First-principles data

* gaseous SnHMe, name: hydrido(methyl)tin: ωB97X-D3(BJ) zero-point energy 1.101 eV, lowest harmonic wavenumber 140 cm-1, highest harmonic wavenumber 3160 cm-1
* gaseous SnH(OH)3⁻, doublet, anion of: hydridotrihydroxotin: ωB97X-D3(BJ) zero-point energy 1.217 eV, lowest harmonic wavenumber 132 cm-1, highest harmonic wavenumber 3879 cm-1
* gaseous GaCl2I⁺, doublet, cation of: dichloroiodogallium: ωB97X-D3(BJ) zero-point energy 0.089 eV
* gaseous SiI(OMe)3, name: iodotrimethoxysilane: ωB97X-D3(BJ) zero-point energy 3.563 eV
* gaseous AlMe2(nBu)⁻, doublet, anion of: butyldimethylaluminium: ωB97X-D3(BJ) (remark: the ion is at best metastable) zero-point energy 5.205 eV
* gaseous AlF2Cl⁻, doublet, anion of: chlorodifluoroaluminium: ωB97X-D3(BJ) zero-point energy 0.155 eV
* gaseous SeHMe⁺, doublet, cation of: hydrido(methyl)selenium: ωB97X-D3(BJ) zero-point energy 1.206 eV, lowest harmonic wavenumber 198 cm-1, highest harmonic wavenumber 3209 cm-1
* gaseous BBr3(SMe2)⁻, doublet, in loosely held pieces, anion of: tribromo(dimethyl sulfide)boron: ωB97X-D3(BJ) zero-point energy 2.081 eV
* gaseous AlOBr⁺, doublet, cation of: bromooxoaluminium: ωB97X-D3(BJ) zero-point energy 0.103 eV
* gaseous HCN⁺, doublet, cation of: hydrogen cyanide: ωB97X-D3(BJ) zero-point energy 0.405 eV
* gaseous Si(OH)(OMe)2⁺, singlet, cation of: hydroxodimethoxosilicon: ωB97X-D3(BJ) zero-point energy 2.764 eV
* gaseous BiPh3⁺, doublet, cation of: triphenylbismuth: ωB97X-D3(BJ) zero-point energy 7.451 eV
* gaseous HSCH2CH2SH⁻, doublet, in loosely held pieces, anion of: 1,2-ethanedithiol: ωB97X-D3(BJ) (remark: the ion is at best metastable) zero-point energy 1.859 eV
* gaseous TiF4(C2H4), name: (ethylene)tetrafluorotitanium: ωB97X-D3(BJ) zero-point energy 1.719 eV
* gaseous ZnEt(iPr)⁻, doublet, anion of: ethyl(isopropyl)zinc: ωB97X-D3(BJ) (remark: more diffuse functions might bind the anion more; the ion is at best metastable) zero-point energy 4.218 eV
* gaseous SiH2(NHtBu)⁻, singlet, anion of: (tert-butylamido)dihydridosilicon: ωB97X-D3(BJ) zero-point energy 4.165 eV
* gaseous SbCl2I⁻, doublet, anion of: dichloroiodoantimony: ωB97X-D3(BJ) zero-point energy 0.058 eV
* gaseous W(CO)2(NH3)⁻, doublet, anion of: amminedicarbonyltungsten: ωB97X-D3(BJ) zero-point energy 1.488 eV
* gaseous SiH2Br2, name: dibromosilane: ωB97X-D3(BJ) zero-point energy 0.540 eV, lowest harmonic wavenumber 121 cm-1, highest harmonic wavenumber 2315 cm-1
* gaseous Mo(CO)(N2), name: carbonyl(dinitrogen)molybdenum: ωB97X-D3(BJ) (remark: a ground state's spin is unsure) zero-point energy 0.408 eV, lowest harmonic wavenumber 50 cm-1, highest harmonic wavenumber 2357 cm-1
* gaseous Mo(CO)5(OH2)⁺, doublet, cation of: aquapentacarbonylmolybdenum: ωB97X-D3(BJ) zero-point energy 1.783 eV
* gaseous Ru(PF3)4, name: tetrakis(trifluorophosphine)ruthenium: ωB97X-D3(BJ) zero-point energy 1.201 eV
* gaseous PbCl, name: lead monochloride: ωB97X-D3(BJ) zero-point energy 0.020 eV, harmonic wavenumber 327 cm-1
* gaseous SiBr3, name: tribromosilyl radical: ωB97X-D3(BJ) zero-point energy 0.106 eV
* gaseous CrBr3⁻, quintet, anion of: chromium tribromide: ωB97X-D3(BJ) zero-point energy 0.061 eV
* gaseous Sn(OtBu)3⁺, singlet, cation of: tris(tert-butoxo)tin: ωB97X-D3(BJ) zero-point energy 10.328 eV
* gaseous SiOCl(OH), name: chloro(hydroxo)oxosilicon: ωB97X-D3(BJ) zero-point energy 0.555 eV, lowest harmonic wavenumber 256 cm-1, highest harmonic wavenumber 3876 cm-1
* gaseous ICl3, name: iodine trichloride: ωB97X-D3(BJ) zero-point energy 0.092 eV
* gaseous Mn(allyl)2, name: bis(allyl)manganese: ωB97X-D3(BJ) (remark: a ground state's spin is unsure) zero-point energy 3.810 eV
* gaseous BMe2(O2CH), name: (formato)dimethylborane: ωB97X-D3(BJ) zero-point energy 2.806 eV
* gaseous MgCp⁺, singlet, cation of: (cyclopentadienyl)magnesium: ωB97X-D3(BJ) zero-point energy 2.310 eV
* gaseous Sn(CH2tBu)Cl3, name: trichloro(neopentyl)tin: ωB97X-D3(BJ) zero-point energy 4.208 eV